Sr3Ga2GeSi [Imm2] was studied in r2SCAN, where its orbital-resolved DOS at EF for Sr 4d (eV⁻¹ per Sr atom) equals 0.34, its orbital-resolved DOS at EF for Ga 4s (eV⁻¹ per Ga atom) equals 0.038, its orbital-resolved DOS at EF for Ga 4p (eV⁻¹ per Ga atom) equals 0.20, its orbital-resolved DOS at EF for Ge 4s (eV⁻¹ per Ge atom) equals 0.002, its orbital-resolved DOS at EF for Ge 4p (eV⁻¹ per Ge atom) equals 0.14 and its orbital-resolved DOS at EF for Si 3p (eV⁻¹ per Si atom) equals 0.14.
Gd3CmZr4O14 [R-3m] was studied in r2SCAN, where its mh* (ab plane) equals 5.8 m_0.
Within r2SCAN, YRu₂RhGa₄ intermetallic [R3̄m, no. 166] is found to have a bulk elastic modulus of 135 GPa.
Within r2SCAN, LaSc₃Ni₈ intermetallic [P3m1, no. 156] is found to have a principal EFG component Vzz at the La site of -1.43 ×10²¹ V/m², an EFG asymmetry (La) of 0.00, a La quadrupolar coupling constant CQ (absolute value) of 7.11 MHz and a highest pure quadrupole resonance frequency of lanthanum of 1.52 MHz.
Within r2SCAN, MgTi₂Co₂Ir₂Al [P4̄m2, no. 115] is found to have a bulk elastic modulus of 185 GPa.
Within r²SCAN+rVV10, Bi3Te [Pmm2] is found to have an energy width ΔE of the hyperbolic window of 0.00 eV and an average interband contribution to Im(ε) in the 800–2500 nm range of 73.
Within r²SCAN+rVV10, Li₂Ba₄Cd₃P₆ (lithium barium cadmium phosphide) [Cmcm, no. 63] is found to have a modulus of rigidity of 36.2 GPa, an elastic modulus (E) of 88.0 GPa, a Poisson ratio of 0.21, a crystal density of 4.84 g/cm3, a modulus of hydrostatic compression of 51.1 GPa and an elastic anisotropy index Aᵁ of 0.07.
BaRh3 [R-3m] was studied in r2SCAN, where its free-carrier plasma frequency equals 2.97 eV, its Fermi velocity vF (rms) equals 2.51 ×10⁵ m/s, its ρλ equals 15.7 ×10⁻¹⁶ Ω m², its smallest intraband plasma frequency equals 1.86 eV, its maximum Drude plasma frequency equals 3.39 eV and its ρ0λ along the best axis equals 12.5 ×10⁻¹⁶ Ω m².
Within r²SCAN+U, Li2ZnMn3O8 [P213] is found to have a site-resolved magnetic moment (Mn) of 2.58 Bohr magnetons. When LiZn0.5Mn1.5O4 (alloy, spinel) is measured, the ordered moment is 1.98 μB (powder, for Mn, 1.5 K, neutron diffraction).
RbCuZrSe2S [Cmcm] was studied in r2SCAN, where its me* (DOS) equals 2.0 m_0, its NC (300 K) equals 7e+19 per cm³, its energy separation between the two lowest conduction bands equals 0.00 eV, its hole effective mass equals 0.57 m_0, its DOS effective mass m*_DOS (holes) equals 1.0 m_0 and its Nv at 300 K equals 2.6e+19 per cm³.
LiMnVF6 [P42nm] was studied in r²SCAN+U, where its ∂Eg/∂p equals -5.7 meV/GPa, its calculated ∂Eg/∂(ln V) equals 0.43 eV, its calculated volume deformation potential of the minimum direct band gap equals 0.29 eV, its fractional change in magnetic moment per fractional change in volume equals 0.04 and its modulus of hydrostatic compression equals 75.6 GPa.
Ti₄C₂SbS [P6̄m2, no. 187] was studied in r2SCAN, where its CIE L* equals 77, its a* equals 2, its b* equals 14 and its C*ab equals 14.